{"compound": "orthorhombic Pd2Pt5In", "space_group": "Pbam", "method": "r2SCAN meta-GGA", "unscreened Drude plasma frequency ħω_p [eV]": 3.82, "minimum unscreened plasma energy over polarizations [eV]": 3.44, "ħω of the lowest plasmon [eV]": 23.81, "Q_LSP (−ε′/ε″) at 633 nm": 0.70, "solar absorptance of an opaque sample [%]": 28, "luminous transmittance T_lum for a 10 nm thin film [%]": 20}
{"compound": "Y3Rh2Si3", "space_group": "Cmcm", "method": "r2SCAN meta-GGA", "unscreened Drude plasma frequency ħω_p [eV]": 2.30, "minimum unscreened plasma energy over polarizations [eV]": 1.90, "ħω of the lowest plasmon [eV]": 16.53, "solar absorptance of an opaque sample [%]": 51, "luminous transmittance T_lum for a 10 nm thin film [%]": 31, "bandwidth of hyperbolic dispersion [eV]": 0.00}
{"compound": "orthorhombic Zr4N", "space_group": "Cmce", "method": "r2SCAN meta-GGA", "unscreened Drude plasma frequency ħω_p [eV]": 2.43, "minimum unscreened plasma energy over polarizations [eV]": 2.29, "ħω of the lowest plasmon [eV]": 16.33, "solar absorptance of an opaque sample [%]": 44, "luminous transmittance T_lum for a 10 nm thin film [%]": 24, "bandwidth of hyperbolic dispersion [eV]": 0.00}
{"compound": "orthorhombic ZrRh3In2", "space_group": "Cmmm", "method": "r2SCAN meta-GGA", "unscreened Drude plasma frequency ħω_p [eV]": 3.34, "minimum unscreened plasma energy over polarizations [eV]": 1.57, "ħω of the lowest plasmon [eV]": 12.82, "solar absorptance of an opaque sample [%]": 49, "luminous transmittance T_lum for a 10 nm thin film [%]": 27, "bandwidth of hyperbolic dispersion [eV]": 0.00}
{"compound": "cubic ScHfFeIr", "space_group": "F-43m", "method": "r2SCAN meta-GGA", "unscreened Drude plasma frequency ħω_p [eV]": 3.71, "ħω of the lowest plasmon [eV]": 13.32, "solar absorptance of an opaque sample [%]": 47, "luminous transmittance T_lum for a 10 nm thin film [%]": 24, "average imaginary part of the interband relative permittivity (800–2500 nm)": 31}
{"compound": "BaSrNi4Sn2", "space_group": "P-6m2", "method": "r2SCAN meta-GGA", "unscreened Drude plasma frequency ħω_p [eV]": 4.75, "minimum unscreened plasma energy over polarizations [eV]": 1.09, "ħω of the lowest plasmon [eV]": 11.05, "solar absorptance of an opaque sample [%]": 46, "luminous transmittance T_lum for a 10 nm thin film [%]": 36, "bandwidth of hyperbolic dispersion [eV]": 0.53}
{"compound": "Ta2RhSi2", "space_group": "C2/m", "method": "r2SCAN meta-GGA", "unscreened Drude plasma frequency ħω_p [eV]": 2.69, "minimum unscreened plasma energy over polarizations [eV]": 2.52, "ħω of the lowest plasmon [eV]": 21.42, "solar absorptance of an opaque sample [%]": 45, "luminous transmittance T_lum for a 10 nm thin film [%]": 21, "bandwidth of hyperbolic dispersion [eV]": 0.00}
{"compound": "YSc2RhIn3Ge2", "space_group": "Amm2", "method": "r2SCAN meta-GGA", "unscreened Drude plasma frequency ħω_p [eV]": 2.72, "minimum unscreened plasma energy over polarizations [eV]": 2.63, "ħω of the lowest plasmon [eV]": 14.12, "solar absorptance of an opaque sample [%]": 50, "luminous transmittance T_lum for a 10 nm thin film [%]": 20, "bandwidth of hyperbolic dispersion [eV]": 0.00}
{"compound": "monoclinic La6CSe3S2", "space_group": "C2/m", "method": "r2SCAN+rVV10", "unscreened Drude plasma frequency ħω_p [eV]": 3.31, "minimum unscreened plasma energy over polarizations [eV]": 2.90, "ħω of the lowest plasmon [eV]": 11.66, "solar absorptance of an opaque sample [%]": 56, "luminous transmittance T_lum for a 10 nm thin film [%]": 75, "bandwidth of hyperbolic dispersion [eV]": 0.00}
{"compound": "tetragonal Ca2AgAl", "space_group": "P4/mmm", "method": "r2SCAN meta-GGA", "unscreened Drude plasma frequency ħω_p [eV]": 5.72, "minimum unscreened plasma energy over polarizations [eV]": 5.51, "ħω of the lowest plasmon [eV]": 10.65, "Q_LSP (−ε′/ε″) at 633 nm": 0.22, "solar absorptance of an opaque sample [%]": 35, "luminous transmittance T_lum for a 10 nm thin film [%]": 41}
{"compound": "hexagonal NbNiCu", "space_group": "P6/mmm", "method": "r2SCAN meta-GGA", "unscreened Drude plasma frequency ħω_p [eV]": 5.19, "minimum unscreened plasma energy over polarizations [eV]": 4.88, "ħω of the lowest plasmon [eV]": 14.93, "solar absorptance of an opaque sample [%]": 37, "luminous transmittance T_lum for a 10 nm thin film [%]": 12, "bandwidth of hyperbolic dispersion [eV]": 0.00}
{"compound": "tetragonal Zr2Ir2Sn", "space_group": "P4/mbm", "method": "r2SCAN meta-GGA", "unscreened Drude plasma frequency ħω_p [eV]": 3.12, "minimum unscreened plasma energy over polarizations [eV]": 2.83, "ħω of the lowest plasmon [eV]": 15.37, "solar absorptance of an opaque sample [%]": 41, "luminous transmittance T_lum for a 10 nm thin film [%]": 21, "bandwidth of hyperbolic dispersion [eV]": 0.00}
{"compound": "MgRhAu2", "space_group": "I4/mmm", "method": "r2SCAN meta-GGA", "unscreened Drude plasma frequency ħω_p [eV]": 4.76, "Q_LSP (−ε′/ε″) at 633 nm": 0.19, "solar absorptance of an opaque sample [%]": 38, "luminous transmittance T_lum for a 10 nm thin film [%]": 26, "bandwidth of hyperbolic dispersion [eV]": 0.00, "average imaginary part of the interband relative permittivity (800–2500 nm)": 33}
{"compound": "Mg2HfRh4Ga", "space_group": "P4/mmm", "method": "r2SCAN meta-GGA", "unscreened Drude plasma frequency ħω_p [eV]": 4.12, "minimum unscreened plasma energy over polarizations [eV]": 3.99, "ħω of the lowest plasmon [eV]": 16.46, "solar absorptance of an opaque sample [%]": 45, "luminous transmittance T_lum for a 10 nm thin film [%]": 25, "bandwidth of hyperbolic dispersion [eV]": 0.00}
{"compound": "monoclinic VRh2Ir8", "space_group": "C2/m", "method": "r2SCAN meta-GGA", "unscreened Drude plasma frequency ħω_p [eV]": 5.28, "minimum unscreened plasma energy over polarizations [eV]": 5.10, "Q_LSP (−ε′/ε″) at 633 nm": 0.59, "solar absorptance of an opaque sample [%]": 22, "luminous transmittance T_lum for a 10 nm thin film [%]": 9, "bandwidth of hyperbolic dispersion [eV]": 0.00}
{"compound": "cubic NaPb3", "space_group": "Pm-3m", "method": "r2SCAN meta-GGA", "unscreened Drude plasma frequency ħω_p [eV]": 7.21, "ħω of the lowest plasmon [eV]": 12.19, "Q_LSP (−ε′/ε″) at 633 nm": 1.8, "solar absorptance of an opaque sample [%]": 19, "luminous transmittance T_lum for a 10 nm thin film [%]": 21, "average imaginary part of the interband relative permittivity (800–2500 nm)": 42}
{"compound": "rhombohedral CaMg2Au4Zn", "space_group": "R-3m", "method": "r2SCAN meta-GGA", "unscreened Drude plasma frequency ħω_p [eV]": 5.71, "minimum unscreened plasma energy over polarizations [eV]": 4.73, "Q_LSP (−ε′/ε″) at 633 nm": 0.74, "solar absorptance of an opaque sample [%]": 26, "luminous transmittance T_lum for a 10 nm thin film [%]": 24, "bandwidth of hyperbolic dispersion [eV]": 0.00}
{"compound": "orthorhombic Y4Ni3Ge", "space_group": "Pmm2", "method": "r2SCAN meta-GGA", "unscreened Drude plasma frequency ħω_p [eV]": 2.90, "minimum unscreened plasma energy over polarizations [eV]": 1.64, "ħω of the lowest plasmon [eV]": 13.68, "Q_LSP (−ε′/ε″) at 633 nm": 0.25, "solar absorptance of an opaque sample [%]": 42, "luminous transmittance T_lum for a 10 nm thin film [%]": 27}
{"compound": "orthorhombic CaYPdZn", "space_group": "Amm2", "method": "r2SCAN meta-GGA", "unscreened Drude plasma frequency ħω_p [eV]": 3.77, "minimum unscreened plasma energy over polarizations [eV]": 3.60, "ħω of the lowest plasmon [eV]": 11.48, "Q_LSP (−ε′/ε″) at 633 nm": 0.93, "solar absorptance of an opaque sample [%]": 33, "luminous transmittance T_lum for a 10 nm thin film [%]": 39}
{"compound": "tetragonal MoRh2Pt6", "space_group": "P42/mnm", "method": "r2SCAN meta-GGA", "unscreened Drude plasma frequency ħω_p [eV]": 4.73, "minimum unscreened plasma energy over polarizations [eV]": 4.49, "Q_LSP (−ε′/ε″) at 633 nm": 0.66, "solar absorptance of an opaque sample [%]": 24, "luminous transmittance T_lum for a 10 nm thin film [%]": 10, "bandwidth of hyperbolic dispersion [eV]": 0.00}
{"compound": "cubic RhPdCuZn", "space_group": "F-43m", "method": "r2SCAN meta-GGA", "unscreened Drude plasma frequency ħω_p [eV]": 5.10, "Q_LSP (−ε′/ε″) at 633 nm": 0.23, "solar absorptance of an opaque sample [%]": 38, "luminous transmittance T_lum for a 10 nm thin film [%]": 24, "average imaginary part of the interband relative permittivity (800–2500 nm)": 32}
{"compound": "PdAuZn", "space_group": "I4mm", "method": "r2SCAN meta-GGA", "unscreened Drude plasma frequency ħω_p [eV]": 7.07, "minimum unscreened plasma energy over polarizations [eV]": 6.87, "Q_LSP (−ε′/ε″) at 633 nm": 1.3, "solar absorptance of an opaque sample [%]": 26, "luminous transmittance T_lum for a 10 nm thin film [%]": 38, "bandwidth of hyperbolic dispersion [eV]": 0.00}
{"compound": "hexagonal Zr3NiRhPtAl3", "space_group": "P-6", "method": "r2SCAN meta-GGA", "unscreened Drude plasma frequency ħω_p [eV]": 3.21, "minimum unscreened plasma energy over polarizations [eV]": 1.17, "ħω of the lowest plasmon [eV]": 16.63, "solar absorptance of an opaque sample [%]": 43, "luminous transmittance T_lum for a 10 nm thin film [%]": 17, "bandwidth of hyperbolic dispersion [eV]": 0.46}
{"compound": "orthorhombic Mg2AuZn", "space_group": "Cmcm", "method": "r2SCAN meta-GGA", "unscreened Drude plasma frequency ħω_p [eV]": 6.15, "minimum unscreened plasma energy over polarizations [eV]": 4.80, "ħω of the lowest plasmon [eV]": 9.51, "Q_LSP (−ε′/ε″) at 633 nm": 1.0, "solar absorptance of an opaque sample [%]": 23, "luminous transmittance T_lum for a 10 nm thin film [%]": 17}
{"compound": "tetragonal CaScSn6", "space_group": "P4/mmm", "method": "r2SCAN meta-GGA", "unscreened Drude plasma frequency ħω_p [eV]": 5.68, "minimum unscreened plasma energy over polarizations [eV]": 5.52, "ħω of the lowest plasmon [eV]": 13.57, "Q_LSP (−ε′/ε″) at 633 nm": 0.84, "solar absorptance of an opaque sample [%]": 23, "luminous transmittance T_lum for a 10 nm thin film [%]": 15}
{"compound": "B2 scandium antimonide", "method": "r2SCAN meta-GGA", "unscreened Drude plasma frequency ħω_p [eV]": 4.28, "ħω of the lowest plasmon [eV]": 6.54, "solar absorptance of an opaque sample [%]": 44, "luminous transmittance T_lum for a 10 nm thin film [%]": 25, "average imaginary part of the interband relative permittivity (800–2500 nm)": 20}
{"compound": "orthorhombic Mg8Ag2Ga", "space_group": "Immm", "method": "r2SCAN meta-GGA", "unscreened Drude plasma frequency ħω_p [eV]": 5.71, "minimum unscreened plasma energy over polarizations [eV]": 5.34, "ħω of the lowest plasmon [eV]": 10.82, "Q_LSP (−ε′/ε″) at 633 nm": 0.69, "solar absorptance of an opaque sample [%]": 25, "luminous transmittance T_lum for a 10 nm thin film [%]": 14}
{"compound": "monoclinic Rh4Ge3P", "space_group": "Pm", "method": "r2SCAN meta-GGA", "unscreened Drude plasma frequency ħω_p [eV]": 3.42, "minimum unscreened plasma energy over polarizations [eV]": 1.74, "ħω of the lowest plasmon [eV]": 20.31, "solar absorptance of an opaque sample [%]": 52, "luminous transmittance T_lum for a 10 nm thin film [%]": 20, "bandwidth of hyperbolic dispersion [eV]": 0.30}
{"compound": "tetragonal Ho2CdGe2", "space_group": "P4/mbm", "method": "r2SCAN meta-GGA", "unscreened Drude plasma frequency ħω_p [eV]": 3.04, "minimum unscreened plasma energy over polarizations [eV]": 2.80, "ħω of the lowest plasmon [eV]": 14.92, "solar absorptance of an opaque sample [%]": 51, "luminous transmittance T_lum for a 10 nm thin film [%]": 22, "bandwidth of hyperbolic dispersion [eV]": 0.00}
{"compound": "LaZrCo", "space_group": "P4/nmm", "method": "r2SCAN meta-GGA", "unscreened Drude plasma frequency ħω_p [eV]": 4.68, "minimum unscreened plasma energy over polarizations [eV]": 4.39, "ħω of the lowest plasmon [eV]": 12.81, "solar absorptance of an opaque sample [%]": 43, "luminous transmittance T_lum for a 10 nm thin film [%]": 20, "bandwidth of hyperbolic dispersion [eV]": 0.00}
{"compound": "cubic CaScIn2", "space_group": "Fm-3m", "method": "r2SCAN meta-GGA", "unscreened Drude plasma frequency ħω_p [eV]": 4.71, "ħω of the lowest plasmon [eV]": 11.90, "solar absorptance of an opaque sample [%]": 43, "luminous transmittance T_lum for a 10 nm thin film [%]": 19, "average imaginary part of the interband relative permittivity (800–2500 nm)": 20}
{"compound": "tetragonal NbPd12Ga3", "space_group": "P4/mmm", "method": "r2SCAN meta-GGA", "unscreened Drude plasma frequency ħω_p [eV]": 3.18, "minimum unscreened plasma energy over polarizations [eV]": 2.32, "Q_LSP (−ε′/ε″) at 633 nm": 0.11, "solar absorptance of an opaque sample [%]": 38, "luminous transmittance T_lum for a 10 nm thin film [%]": 14, "bandwidth of hyperbolic dispersion [eV]": 0.00}